Formula  Space group  Case  Theory  Volume per atom [Å³/atom]
In3Ga2P5  R3m  -4.5% biaxial strain in the (0001) plane  SevenNet-0 (machine-learned potential)  23